r2SCAN+rVV10 run on SrGdCuSe3 (Pnma) finished: shear modulus = 28.6 GPa, Young's modulus = 72.7 GPa, Poisson ratio = 0.27, density = 6.17 g/cm³, hydrostatic bulk modulus = 52.2 GPa, universal anisotropy index = 0.85
r2SCAN run on Ta4AlP (P4/mcc) finished: unscreened plasma energy of free electrons = 2.53 eV, least unscreened plasma energy over polarisations = 2.45 eV, lowest plasmon = 20.91 eV, sunlight absorbed by an opaque piece = 43 %, daylight through a 10 nm film = 18 %, width of hyperbolic range = 0.00 eV
r2SCAN+U run on Ba₄CaCu₂V₄F₂₈ (C2) finished: distance to the next valence band of its spin = 0.01 eV, distance to the valence top of the other spin = 1.48 eV
r2SCAN run on KHg₃F₇ (C2/m) finished: electron mass (along b) = 0.39 m_e, electron mass (at 9° from [10−1]) = 0.46 m_e, electron mass (at 4° from [101]) = 0.48 m_e